Computed values

Formula & Functional & Interfacial energy per unit area (γ$_{int}$) [J m-2] \\
\hline
TiIr$_{3}$/InP (100) contact & r2SCAN meta-GGA & 0.72 \\
LuSi/Si (110) contact, with Te segregated at the interface & r2SCAN meta-GGA & 0.87 \\
Au$_{3}$Zn/6H-SiC (000$\bar{1}$) contact & r2SCAN meta-GGA & 1.61 \\
Pb/AlGaN$_{2}$ (10$\bar{1}$0) contact & r2SCAN meta-GGA & 1.74 \\
Hf5Si3 on Si(111), with segregated Se & r2SCAN meta-GGA & 0.57 \\
TiIr/β-Ga$_{2}$O$_{3}$ (001) contact & r2SCAN meta-GGA & -1.52 \\
RhO$_{2}$/F-terminated diamond (111) contact & r2SCAN meta-GGA & -4.03 \\
Ir$_{2}$P/GaN (10$\bar{1}$0) contact & r2SCAN meta-GGA & 1.29 \\
NiSi$_{2}$/Si (111) contact, with Mo segregated at the interface & r2SCAN meta-GGA & 0.42 \\
W$_{5}$Si$_{3}$/Si (111) contact, with Sc segregated at the interface & r2SCAN meta-GGA & 0.87 \\
ScGe on Ge(111) & r2SCAN meta-GGA & 0.89 \\
NiSi/Si (110) contact, with As segregated at the interface & r2SCAN meta-GGA & 1.24 \\
NiSb2 on Ge(001) & r2SCAN meta-GGA & 0.66 \\
Mo$_{5}$Si$_{3}$/Si (111) contact, with In segregated at the interface & r2SCAN meta-GGA & 1.37 \\
Sr5Ge3 on GaAs(001) & r2SCAN meta-GGA & -0.85 \\
V3Ir on ZnO(000-1) & r2SCAN meta-GGA & -0.37 \\
Cd/AlGaN$_{2}$ (000$\bar{1}$) contact & r2SCAN meta-GGA & 1.65 \\
PdTe$_{2}$/4H-SiC (000$\bar{1}$) contact & r2SCAN meta-GGA & 1.25 \\
TiRu/ZnO (000$\bar{1}$) contact & r2SCAN meta-GGA & -0.60 \\
PtGe$_{2}$/CdS (10$\bar{1}$0) contact & r2SCAN meta-GGA & 1.00 \\
HfSi on InAlAs2(110) & r2SCAN meta-GGA & 1.07 \\
La/InGaP$_{2}$ (001) contact & r2SCAN meta-GGA & -4.22 \\
ScSi/Si (100) contact, with As segregated at the interface & r2SCAN meta-GGA & 0.92 \\
ZrRuSi/SiGe (100) contact & r2SCAN meta-GGA & 0.80 \\
Mo$_{2}$C/β-Ga$_{2}$O$_{3}$ (100) contact & r2SCAN meta-GGA & 2.56 \\
TaB2 on GaN(0001) & r2SCAN meta-GGA & 0.01 \\
Pt$_{5}$Ga$_{3}$/AlGaN$_{2}$ (000$\bar{1}$) contact & r2SCAN meta-GGA & 1.50 \\
PdCoO$_{2}$/3C-SiC (110) contact & r2SCAN meta-GGA & -0.70 \\
TaRh3 on Si(111) & r2SCAN meta-GGA & -1.37 \\
Ta$_{3}$Sn/Si (100) contact & r2SCAN meta-GGA & 0.76 \\
ScZn$_{12}$/4H-SiC (000$\bar{1}$) contact & r2SCAN meta-GGA & 1.63 \\
Tm/BAs (001) contact & r2SCAN meta-GGA & -1.34 \\